Computed values

With GLLB-SC, we obtain for SnWO5 in Pmc21 (+3% (100) biaxial strain) a computed smallest direct gap of 4.841 eV.
Experiment gives In0.5Al0.5N (alloy, wurtzite, P63mc) an optical gap of 2.56 eV (film, sputtered on sapphire, degenerate n-type 10^20-10^21 cm-3, Burstein-Moss shifted). Calculations on ordered In0.5Al0.5N in I-42d with HSE06@PBE yield a computed smallest direct gap of 2.513 eV.
With PBEsol, we obtain for ordered Sn0.125Si0.875C in Pm ([010]–[100] shear strain: +4.5%) a computed smallest direct gap of 1.492 eV.
With PBE0, we obtain for Pb3HfZrTiO9 in P3m1 (+2% biaxial strain in the (0001) plane, other dimensions held) a computed smallest direct gap of 4.784 eV.